- melt-quenched amorphous InGaZnO4 (quench rate 270 K/ps), O atom (bonded to 2 In and 1 Ga at 1.86 to 2.13 Å), defect-free, quenched sample 3: r²SCAN with semicore states (remark: such values missed their lab check; a learned potential made the glass) C_Q(¹⁷O) 4.64 MHz